* Ti$_2$W (I4/mmm, no. 139), -3% biaxial strain in the (001) plane: PBEsol+DMFT calculated electronic band gap 0.00 eV
* TiFe$_3$CoAu (R3m, no. 160): r2SCAN+rVV10 (remark: doubtful) calculated electronic band gap 0.00 eV
* alpha-NO$_2$: rVV10 calculated electronic band gap 2.63 eV
* Ag$_3$Cd$_2$BiO$_6$ (C2/m, no. 12): HSE (remark: doubtful) calculated electronic band gap 0.84 eV
* ZrHf$_2$Ru (P4mm, no. 99): optPBE-vdW calculated electronic band gap 0.00 eV
* HfCuIn (P63/mmc): HISS calculated electronic band gap 0.00 eV
* TlInCd$_2$F$_4$Cl$_2$ (I4mm, no. 107): HSEsol calculated electronic band gap 2.32 eV
* AlInN$_2$ (P$\bar{4}$m2, no. 115): GW (G₀W₀@r2SCAN) calculated electronic band gap 2.28 eV [measured: Al0.5In0.5N (alloy, wurtzite, P63mc): optical gap = 2.56 eV (film, sputtered on sapphire, degenerate n-type 10^20-10^21 cm-3, Burstein-Moss shifted)]
* Zr$_2$Ni$_2$Sn (Cmmm, no. 65), +1.5% biaxial strain in the (010) plane: HSE calculated electronic band gap 0.00 eV
* Rb$_3$LiI$_8$ (Cm, no. 8): rev-vdW-DF2 calculated electronic band gap 1.30 eV
* MgSnP$_2$O$_8$ (C2/m, no. 12): B3PW91 calculated electronic band gap 5.18 eV
* BaYAu$_2$ (P4/mmm, no. 123), on the lattice of BaCaAu2: LAK calculated electronic band gap 0.00 eV
* AuC$_2$N$_3$ (Cmcm, no. 63), +2.4% biaxial strain in the (001) plane, other dimensions held: evGW@r2SCAN calculated electronic band gap 4.95 eV
* BaPtAs$_2$O$_8$ (C2/m, no. 12): QSGW calculated electronic band gap 4.81 eV
* CaLaAuNi (Amm2, no. 38): optB88-vdW calculated electronic band gap 0.00 eV
* Zr$_2$N$_2$Te (P6$_3$/mmc, no. 194): HSE calculated electronic band gap 0.00 eV
* Cs$_2$MoO$_2$S$_2$ (C2/c, no. 15), -1.2% biaxial strain in the (001) plane: HSE calculated electronic band gap 3.17 eV
* RbYSe2 (R3m), on the lattice of KYSe2: SCAN0 calculated electronic band gap 3.93 eV
* CaYAuAg (F$\bar{4}$3m, no. 216): rev-vdW-DF2 calculated electronic band gap 0.00 eV
* Sc2SeTe (R3m): LDA calculated electronic band gap 0.00 eV
* tetragonal RbK2H2F (I4/mmm, tetragonal), under biaxial strain of -0.75% in the (001) plane: LDA calculated electronic band gap 3.36 eV
* Pb$_3$CdSnS$_5$ (R3m, no. 160), -1% uniaxial strain along [0001]: RS-DDH calculated electronic band gap 0.61 eV
* W$_3$SiGe$_5$ (C2, no. 5), +5.4% shear strain between [001] and [010]: r2SCAN+D3(BJ) calculated electronic band gap 0.00 eV
* In2Al2AsSb3 (R3m): optB88-vdW calculated electronic band gap 0.00 eV
* LuBiO$_4$ (P2/c, no. 13): GGA-PBEsol calculated electronic band gap 0.49 eV
* W$_2$TaVC$_4$ (R$\bar{3}$m, no. 166): r2SCAN+SOC calculated electronic band gap 0.00 eV
* TiPt$_3$S$_3$Se$_5$ (Pm, no. 6): PBEsol+DMFT calculated electronic band gap 0.32 eV
* HfTa5N6 (P-6m2): HSE calculated electronic band gap 0.00 eV
* Ta2NbWCu2 (Cmmm): rev-vdW-DF2 calculated electronic band gap 0.00 eV
* AcLuS$_3$ (Cmcm, no. 63), on the lattice of AcLuSe3: HISS calculated electronic band gap 2.50 eV
* Al2AsSb (R3m): r2SCANh calculated electronic band gap 1.31 eV
* Mg$_3$HgO$_4$ (P$\bar{6}$m2, no. 187): r²SCAN calculated electronic band gap 0.25 eV